{"compound": "Sc4PAsSb2", "space_group": "P2/m", "system": "neutral As interstitial, 32-atom cell", "method": "HSE06 hybrid DFT", "electronic DOS in a window of about ±0.4 eV centered on the Fermi energy [states/eV per atom]": 0.228}
{"compound": "V2Mo2Ge3Si5", "space_group": "Amm2", "method": "MS-PBEl", "electronic DOS in a window of about ±0.4 eV centered on the Fermi energy [states/eV per atom]": 0.353}
{"compound": "kotulskite (PdTe)", "space_group": "P63/mmc", "method": "vdW-DF-C09", "electronic DOS in a window of about ±0.4 eV centered on the Fermi energy [states/eV per atom]": 0.504}
{"compound": "La₆Ir₂CoAu", "space_group": "R3, no. 146", "system": "Rh-for-Ir substitution (next to 1 Au and 6 La), sublattice concentration 1/6", "method": "r2SCAN meta-GGA", "electronic DOS in a window of about ±0.4 eV centered on the Fermi energy [states/eV per atom]": 0.787}